First-principles data

HSE06 at r²SCAN's lattice predicts that a nearest-neighbor Be_i–Mn_Ga pair in alpha-GaN (Cs geometry, charge q = +2) has an average distance between the defect Be atom and 3 neighboring N atoms of 1.666 Å.